Crystal	Case	Method	E_vac − E_F [eV]	experiment
hexagonal close-packed sodium(0001) surface	thickness t = 9.3 Å	PBEsol+D3(BJ)	2.99	Na (Im-3m): work function = 2.75 eV (very pure sample)